First-principles data

Calculations on cubic ScPt3(100)/orthorhombic Bi2GeO5(100), lattice match 2 with r²SCAN+rVV10 yield a minimum atom–atom distance between film and substrate of 2.08 Å and an interfacial dipole of -0.872 eV.
Calculations on C2/m CuAl(11-2) on Pa-3 ZnSe2(110) with r²SCAN+rVV10 yield a minimum atom–atom distance between film and substrate of 2.34 Å and an interfacial dipole of -0.236 eV.
Calculations on cubic TiN(100)/tetragonal BaHfN2(001) with r²SCAN+rVV10 yield a minimum atom–atom distance between film and substrate of 2.05 Å and an interfacial dipole of 2.74 eV.
Calculations on Cmmm BiTi8O7(010) on P-4m2 AlInP2(100) [zincblende (110)] with r²SCAN+rVV10 yield a minimum atom–atom distance between film and substrate of 2.62 Å and an interfacial dipole of -1.54 eV.
Calculations on orthorhombic Cu3Ge(100)/trigonal Rb2PtC2(11-20) with r²SCAN+rVV10 yield a minimum atom–atom distance between film and substrate of 2.28 Å and an interfacial dipole of 2.90 eV.
Calculations on hexagonal Mg(0001)/orthorhombic Ag2BaSnSe4(010) with r²SCAN+rVV10 yield a minimum atom–atom distance between film and substrate of 2.51 Å and an interfacial dipole of -0.898 eV.
Calculations on hexagonal Tb(0001)/rhombohedral InSe(0001) with r²SCAN+rVV10 yield a minimum atom–atom distance between film and substrate of 2.69 Å and an interfacial dipole of -1.76 eV.
Calculations on Fd-3m PrMg2(110) on F-43m CdSe(110) with r²SCAN+rVV10 yield a minimum atom–atom distance between film and substrate of 2.76 Å and an interfacial dipole of -1.25 eV.